Calculated properties

Y5ZrAg4 (P4/mmm); DFT-r2SCAN; electrons per atom (filled shells, Y 4d): 2.1; band centre from the Fermi level (filled shells, Y 4d): -1.67 eV; electrons per atom (filled shells, Zr 4d): 3.1; band centre from the Fermi level (filled shells, Zr 4d): -0.90 eV; electrons per atom (filled shells, Ag 4d): 9.7; band centre from the Fermi level (filled shells, Ag 4d): -5.26 eV